DFT results

Within WC, cubic BaTiO3 (Pm-3m) (-1% biaxial strain in the (001) plane) is found to have a strain energy E_s of 2.933 meV atom⁻¹ and a mean in-plane stress σ_∥ (positive = tensile) of -3.870 GPa.
A sheet of WMoSe4 (+0.8% uniaxial strain along a shortest lattice vector) was studied in Stillinger-Weber (force field), where its strain energy E_s equals 0.687 meV atom⁻¹ and its uniaxial stress as force per unit width (positive for tension) equals 0.895 N/m.
hexagonal ordered Ta0.4Nb0.6N (P-6m2) (-1.5% biaxial strain in the (0001) plane) was studied in DFT-PBE, where its strain energy E_s equals 11.88 meV atom⁻¹ and its mean in-plane stress σ_∥ (positive = tensile) equals -11.91 GPa.
Within MACE-MPA-0 (machine-learned potential), trigonal ordered Sn0.375Ge0.625 (P3m1) (+2.25% uniaxial strain along [11-20], other dimensions held) is found to have a strain energy E_s of 3.322 meV atom⁻¹ and a uniaxial tensile stress (negative in compression) of 1.650 GPa.
Within PET-MAD-S 1.6 (machine-learned potential), tetragonal BaNiS2 (barium nickel sulfide) (P4/nmm) (+1% uniaxial strain along [001]) is found to have a strain energy E_s of 0.593 meV atom⁻¹ and a uniaxial tensile stress (negative in compression) of 0.870 GPa.
Within DFT-PBE, tetragonal Co-Cu-Al compound CoCuAl3 (I4mm) (+2% biaxial strain in the (001) plane) (remark: doubtful) is found to have a strain energy E_s of 4.156 meV atom⁻¹.
Within PET-MAD-S 1.6 (machine-learned potential), HfN (P63/mmc) (-1.5% biaxial strain in the (0001) plane) is found to have a strain energy E_s of 8.841 meV atom⁻¹ and a mean in-plane stress σ_∥ (positive = tensile) of -8.607 GPa.
tetragonal Sr2HfRuO6 (strontium hafnium ruthenium oxide) (I4/m) (+2% biaxial strain in the (100) plane, other dimensions held) was studied in DFT-PBE (remark: doubtful), where its strain energy E_s equals 11.76 meV atom⁻¹.
Within PET-OMAD-S (machine-learned potential), tetragonal ordered Sn0.0625Ge0.0625Si0.875 (P-42m) (+4.5% uniaxial strain along [001], other dimensions held) is found to have a strain energy E_s of 16.87 meV atom⁻¹ and a uniaxial tensile stress (negative in compression) of 5.593 GPa.
Zn7Se2Te5 (R3m) (-2.4% biaxial strain in the (0001) plane, other dimensions held) was studied in PET-OMat-S (machine-learned potential), where its strain energy E_s equals 11.70 meV atom⁻¹ and its mean in-plane stress σ_∥ (positive = tensile) equals -2.965 GPa.
Within PET-OMat-S (machine-learned potential), tetragonal ordered FeNi2Ge0.5Si0.5 (P4/mmm) (+2% biaxial strain in the (001) plane) is found to have a strain energy E_s of 3.136 meV atom⁻¹ and a mean in-plane stress σ_∥ (positive = tensile) of 2.132 GPa.
Within MACE-MPA-0 (machine-learned potential), olivine-type Mg2SnS4 (+2.4% uniaxial strain along [010]) is found to have a strain energy E_s of 2.493 meV atom⁻¹ and a uniaxial tensile stress (negative in compression) of 1.477 GPa.